Calculated properties

Q: What does PET-OMAD-S (machine-learned potential) give for Nb2CuAl (I4/mmm, #139) (remark: doubtful: it relaxed to a cell whose proportions differ from the given one's by over 8%)?
A: The energy of formation is -0.12 eV per atom.

Task: estimate the HSE06 result for Ba2SrHf2O7 (I4/mmm, #139).
Answer: lattice constant a 4.146 Å, lattice constant c 21.65 Å, density 7.419 g/cm³ and mean distance to the nearest neighbour 2.239 Å